| Compound | Space group | System | Method | Computed band-gap energy [eV] |
|---|---|---|---|---|
| Nb5Pt4Cu (1 1 0) surface | P4/mmm | 7.9 Å thick film | SG4 | 0.00 |